First-principles data

[r2SCAN+rVV10] LiSn3 (I4/mmm), (111) surface: surface energy γ = 0.48 J m⁻²
[r2SCAN+rVV10] Ba2CuO2Br (R-3m), (10-17) face: surface energy γ = 0.55 J m⁻²
[r2SCAN] Sc2Au (Pnma), (001) face: surface energy γ = 1.51 J m⁻²
[r2SCAN+rVV10] LaRhIn2 (Cmcm), (112) face: surface energy γ = 1.08 J m⁻²
[r2SCAN+rVV10] ZrAu2Zn (Fm-3m), (211) face: surface energy γ = 1.73 J m⁻²
[r2SCAN] AlSi31 (I-43m), (310) surface: surface energy γ = 1.58 J m⁻²
[PBEsol] Heusler ScAu2In, (211) face: surface energy γ = 1.23 J m⁻²
[r2SCAN] Y2Ir2Ga (Immm), (101) face: surface energy γ = 1.48 J m⁻²
[r2SCAN+rVV10] antiperovskite Ba3SnO (Pm-3m), (100) surface: surface energy γ = 0.77 J m⁻²
[r2SCAN] Ba2AgO2Cl (R-3m), (10-14) face: surface energy γ = 0.41 J m⁻²
[r2SCAN] Zn16TeS15 (I-43m), (110) face, a different cut: surface energy γ = 0.88 J m⁻²
[r2SCAN] Si31P (I-43m), (411) surface: surface energy γ = 1.58 J m⁻²
[r2SCAN] RuSi31 (I-43m), (310) face (remark: may be polar): surface energy γ = 1.57 J m⁻²